{"compound": "SrRuSi2", "system": "thin film exposing the (010) face, roughly 8 angstroms thick, using the ordered phase's crystallographic axes, outermost ruthenium atoms replaced by iron", "method": "HSE", "theoretical VBM–CBM gap [eV]": 0.00}
{"compound": "wurtzite CdO", "space_group": "P63mc", "method": "GGA-PBEsol", "theoretical VBM–CBM gap [eV]": 0.00, "expt.": "CdO (Fm-3m): optical gap 2.5 eV"}
{"compound": "TiSi(010) surface", "space_group": "Cmcm, orthorhombic", "system": "slab thickness = 14.0 Å", "method": "HSE12s", "theoretical VBM–CBM gap [eV]": 0.00, "expt.": "bulk TiSi (Pnma): band gap 0 eV (metallic, no gap)"}
{"compound": "CoSn4(101) surface", "space_group": "P4/nbm, tetragonal", "system": "slab thickness = 8.3 Å", "method": "GGA-PBEsol", "theoretical VBM–CBM gap [eV]": 0.00}